Calculated properties

formula, case, theory, remark, result
"substrate-free ultrathin HfO2 film (polar orthorhombic Pmn21 parent phase, (011) orientation, 5 cation layers)", "indices for (a, b, c) = (3.4, 5.1, 3.8) Å, substitutional NH on O sites, 2 per 43 Å² on each side", r2SCAN+rVV10, not checked against measurements; it may have no barrier to the lower form; only metastable, average metal–nitrogen bond distance for N bonded to 3 cations at the negatively poled surface 2.11 Å; average Bader charge of 3-fold cation-coordinated nitrogen at the negatively polarized surface -1.68 e; mean metal–NH2 distance for NH2 bonded to 2 metal atoms at the negative polar face 2.26 Å; average Bader charge of NH2 coordinated to 2 cations on the negatively polarized surface -0.61 e; average metal–oxygen bond distance for O bonded to 2 cations at the negatively poled surface 1.96 Å; average Bader charge of 2-fold cation-coordinated oxygen at the negatively polarized surface -1.24 e
unsupported (100) slab of rutile SnO2 (space group P42/mnm) containing 6 cation layers, "2×1 periodicity, each surface with 1 × (3 O swapped for 2 N) per 30 Å² cell", r2SCAN+rVV10, not checked against measurements, average bond length of 3-fold coordinated surface N 2.17 Å; mean QTAIM charge of surface N with 3 nearest-neighbour cations -1.37 e; average bond length of 2-fold coordinated surface O 2.02 Å; mean QTAIM charge of surface O with 2 nearest-neighbour cations -1.16 e; average bond length of 3-fold coordinated surface O 2.02 Å; mean QTAIM charge of surface O with 3 nearest-neighbour cations -1.30 e